Calculated properties

Compound	Symmetry	System	Theory	Remark	Result	lab value
yttrium palladium arsenide (YPdAs)	#216	-	GW (G₀W₀@HSE06)	-	theoretical band gap 0.8 eV	-
cubic calcium fluoride	-	+3% isotropic strain within the (110) plane	LDA	-	energy relative to the unstrained cell 11.38 meV/atom; mean in-plane stress, positive in tension 4.512 GPa	-
calcium hexafluoroplumbate	#148	-	SevenNet-0 (machine-learned potential)	doubtful: it relaxed to a cell whose proportions differ from the given one's by over 8%	lowest optical phonon at the zone centre (negative if imaginary) 64.85 cm⁻¹	-
Sc2SiGeO7	#8	-	PBEsol	-	shear modulus (Hill average) 58.59 GPa; Young's modulus (Hill average) 155.2 GPa; highest zone-centre vibration of the computed cell 1068 cm⁻¹; Poisson's ratio (Hill average) 0.325; longitudinal speed of sound in a polycrystal 7.669 km/s; transverse speed of sound in a polycrystal 3.907 km/s	-
calcium cadmium oxide (Ca2CdO3)	#164	-	PET-MAD-S 1.6 (machine-learned potential)	-	volume 13 Å³/atom	-
ZrSnS2Te2	P3m1	-	LDA+SOC	-	density of states within about 0.2 eV of the Fermi level 0.220 states/eV per atom	-
cobalt disilicide	#123	-	RPA@PBEsol	doubtful: it includes the strain energy of another functional's geometry	energy of formation -0.2 eV/atom	CoSi2 (Fm-3m): formation enthalpy = -0.356 eV/atom (298 K)
hafnium nitride (Hf4N)	#221	uniaxial strain ∥ [001]: -0.75%	HSE06	without LO-TO splitting	top optical phonon 494 cm-1	-